Simulation summary

α-cristobalite SiO2(101) with 4.9 single silanols per nm², C atom (in C9H17HfN2O3; bonded to 3 H and N; one of 3 alike) of the adsorbed product of the step O-Hf(C5H5)(NMe2)2* + O3 → O-Hf(C5H5)(NMe2)(NMeCH2-OOOH)* (earlier: HfCp(NMe2)3 binds at O-H and loses NMe2 as HNMe2), coverage 0.61 per nm²
functional: PBEsol ΔSCF on r2SCAN+rVV10 geometries
remark: not checked against measurements; the product may have lower forms
core-level C 1s binding-energy shift (relative to C bonded to 3 H and N in gaseous HfCp(NMe2)3): 0.47 eV